| Compound | Symmetry | System | Method | Remark | Defect formation energy [eV] |
|---|---|---|---|---|---|
| P3S4Sc8 | C2/m | Va(S)^0 (site 3 of 3), 30-atom cell, from the pure elements | HSE06 | doubtful: it includes the strain energy of another functional's geometry | 4.47 |